Simulation summary

[PBE+D3(BJ)] NbWS₃Se (space group P3m1, trigonal), Sb substitutional on W (SbW), 1 in 4: unit-cell edge length a = 3.338 Å, lattice constant c = 11.99 Å, ⟨d_NN⟩ (dopant site, 6-fold coordination) = 2.638 Å, ΔV/V (per-atom volumes) = 3.902 %
[r2SCAN] HfSnSe₄ (space group P2/m, monoclinic), two-dimensional structure, 2 layers: DOS within ~0.2 eV of E_F = 0.161 states/eV per atom
[PBE] GaAlNP (space group P3m1, trigonal), (11-20) surface, 7.0 Å film: nearest-neighbor distance averaged over all atoms = 1.995 Å, film thickness (nucleus to nucleus) = 6.421 Å, minimum nearest-neighbour distance = 1.832 Å
[PBEsol] HfN (space group P63/mmc), (10-10) surface, 8.1 Å film: DOS within ~0.2 eV of E_F = 0.325 states/eV per atom
[rev-vdW-DF2] TaWTe₄ (space group P-6m2, hexagonal), neutral native W interstitial (Wᵢ), 24-atom cell: DOS within ~0.4 eV of E_F = 0.542 states/eV per atom
[SevenNet-0+D3(BJ) (machine-learned potential)] cadmium chloride (space group R-3m, rhombohedral), two-dimensional structure, 1 layer: cleavage energy = 0.18 J/m²
[PBEsol] GeS, sheet: E_vac − E_CBM = 3.48 eV
[GLLB-SC] InAlN₂ (space group Pmc2₁, orthorhombic): hole conductivity effective mass (directional harmonic mean) = 0.652 m_0
[PET-OMat-S (machine-learned potential)] MgLiBi (space group F-43m): formation enthalpy = -0.25 eV atom⁻¹
[PBE] Ti3VO8 (space group Cm) (remark: doubtful): hole conductivity effective mass (directional harmonic mean) = 4.346 m_0
[PBEsol] HfZr2CN2 (space group P3m1), V substituting for Zr (next to 6 N), 1 in 8 (remark: doubtful: the run may have ended in a false, metastable or unconverged electronic or spin state): substitution energy = 2.27 eV
[LDA] LuNi2B2C (space group I4/mmm), (100) surface, 6.9 Å film (remark: doubtful: it includes the strain energy of another functional's geometry): E_surf = 2.71 J/m²
[PBE+D3(BJ)] MnCo₂O₆ (space group C2/m, monoclinic), two-dimensional structure, 1 layer: magnetic moment per atom = 0.53 μB/atom
[LDA] TiIrO₄ (space group Cmmm, orthorhombic), (100) surface, 9.6 Å film: work function = 6.31 eV
[PBEsol] MgCdTe₂ (space group I-42d, tetragonal), (110) surface, 11.4 Å film: E_surf = 0.32 J/m²
[SevenNet-l3i5 (machine-learned potential)] PtNiSi (space group F-43m), (110) surface, 3.9 Å film: E_surf = 1.35 J/m²